According to DFT-r2SCAN, a Zn atom (bonded to 4 O at 1.92 to 2.22 Å) in low-density a-InGaZnO₄ (ρ = 5.53 g/cm³) (no defects, quench #2) (remark: such values missed their lab check; a learned potential made the glass) has a quadrupole coupling C_Q of ⁶⁷Zn of -26.2 MHz and a field-gradient asymmetry η of 0.81.

According to B2GP-PLYP-D3(BJ)//ωB97X-D3(BJ), the gas-phase dissociative ionization e⁻ + ZrCpBr2 → ZrCpBr + Br⁺ + 2 e⁻ (remark: not checked against measurements) has a thermochemical threshold energy at 0 K of 16.22 eV.

At the ωB97X-D3(BJ) level, the gas-phase abstraction MoBr4 + CH3 → MoBr3 + CH3Br shows an activation entropy at 298 K and 1 bar (from separated reactants, quartet path) of -107.9 J/(mol K) and a zero-point contribution to the activation enthalpy (from separated reactants, quartet path) of 9.9 kJ/mol.

At the ωB97X-D3(BJ) level, gaseous SnCl(NH2)3⁺ (doublet, cation of: triamidochlorotin) shows a Hirshfeld charge on the Sn atom of 0.78 e, a Hirshfeld charge on the Cl atom of -0.10 e, a least positive Hirshfeld charge on one amido ligand of -0.03 e, a most positive Hirshfeld charge on one amido ligand of 0.38 e, a Hirshfeld spin population on the Sn atom of 0.03 and a Hirshfeld spin population on the Cl atom of 0.02.